First-principles data

monoclinic Ca2Pt2In (space group C2/c), (100) in-plane biaxial strain of +1.5%, no out-of-plane cell relaxation
functional: SevenNet-0 (machine-learned potential)
strain energy Es: 4.472 meV atom⁻¹
mean in-plane stress (negative in compression): 1.925 GPa

tetragonal Zr2PdNi3In2 (space group P-4m2)
functional: PBEsol
formation energy per atom: -0.51 eV per atom

monoclinic Ba3SrCu4O8 (space group Cm)
functional: r²SCAN
unit-cell edge length a: 7.760 Å
cell parameter along the b axis: 8.046 Å
lattice parameter c: 8.421 Å
calculated density: 5.727 g/cc
average nearest-neighbor distance: 2.061 Å
conventional-cell β: 103.5 degrees

stannite-type Cu2MnGeSe4
functional: PBEsol
second-order elastic constant C13: 55.66 GPa
second-order elastic constant C33: 84.39 GPa
second-order elastic constant C44: 29.51 GPa
max. atomic spin moment ms: 4.037 μ_B
ν (Hill average): 0.351
longitudinal wave speed cL in a polycrystal: 4.188 km/s

monoclinic MnSnS4 (space group P2/m), ferromagnetic (001) planes stacked antiferromagnetically
functional: r2SCAN+rVV10
max. atomic spin moment ms: 3.241 μ_B
energy referenced to the solution from a ferromagnetic initial guess: -4.19 meV per Mn atom

HfRuRhIn (space group P4/nmm)
functional: r2SCAN-L
remark: doubtful
near-Fermi-level density of states (DOS, window half-width ≈ 0.4 eV): 0.234 states/eV per atom

trigonal Ge2Ga2S5 (space group P-3m1), -2.4% (0001) biaxial strain
functional: r2SCAN+rVV10
near-Fermi-level density of states (DOS, window half-width ≈ 0.2 eV): 0.129 states/eV per atom
strain energy Es: 10.57 meV atom⁻¹
mean in-plane stress (negative in compression): -3.927 GPa

trigonal Sr4Ag4AsPBi2 (space group P3m1)
functional: TASK
theoretical E_gap: 0.00 eV

triclinic C7H11NO5 (space group P-1), ε = +2% along [010], all other strain components zero
functional: HSE06+D3(BJ)
remark: doubtful
conduction-band effective mass: 6.20 mₑ

tetragonal In2GaBAs4 (space group I-42m)
functional: MACE-MPA-0 (machine-learned potential)
second-order elastic constant C44: 34.11 GPa
ν (Hill average): 0.312
Vickers hardness predicted by an empirical model: 4.054 GPa
longitudinal wave speed cL in a polycrystal: 4.309 km/s
speed of sound (shear waves, polycrystal): 2.251 km/s
Debye temperature ΘD from the average sound velocity: 260.3 K

orthorhombic WCo (space group Pmma)
functional: HSE06
compression modulus: 317 GPa

GdAgSe2 (space group I41md), at 3 GPa
functional: PBEsol
unit-cell edge length a: 5.625 Å
lattice parameter c: 11.42 Å
calculated density: 7.777 g/cc
average nearest-neighbor distance: 2.813 Å
distance from silver to the closest atom in its first coordination shell: 2.813 Å
longest Ag–neighbour distance in the first coordination sphere: 2.874 Å
observed: GdAgSe2 (tetragonal, AgYbS2 type, I41md) at ambient pressure: density 7.03 g/cm³ (X-ray)

tetragonal CaMgGe2P4 (space group I-4)
functional: EV93
orientationally averaged effective hole mass (harmonic average): 0.457 mₑ

rhombohedral CdLa2MnO6 (space group R-3)
functional: mBEEF
max. atomic spin moment ms: 2.800 μ_B

Al4CO4 (space group Cmc21)
functional: WC
remark: doubtful
orientationally averaged effective hole mass (harmonic average): 5.271 mₑ

orthorhombic MgZn3Se2Te2 (space group Cmm2)
functional: GW (G₀W₀@HSE06)
theoretical Eg (direct): 2.548 eV

monoclinic In3Al2Ga2N2As5 (space group Cm)
functional: r2SCAN+D3(BJ)-ATM
volume per atom: 20.7 A^3/atom

rhombohedral PbSrSTe (space group R3m)
functional: PBEsol
formation energy per atom: -1.19 eV per atom

rhombohedral KRhF6 (space group R-3)
functional: LDA
magnetic moment: 0.25 Bohr magnetons per atom

CaSnZn2O4 (space group P2/m)
functional: MACE-MPA-0 (machine-learned potential)
compression modulus: 114 GPa

BaPdNiAl5 (space group Imm2)
functional: PET-OMat-S (machine-learned potential)
volume per atom: 19.4 A^3/atom

HfRh4Cu2Si (space group P4/mmm)
functional: r²SCAN
compression modulus: 223 GPa

monoclinic ordered Zr0.25Ti0.75O2 (space group Pm), ε = +2.4% along [010], all other strain components zero
functional: PBEsol
theoretical E_gap: 2.53 eV

hexagonal Pd2Ge3 (space group P63/mmc)
functional: PBEsol
near-Fermi-level density of states (DOS, window half-width ≈ 0.2 eV): 0.345 states/eV per atom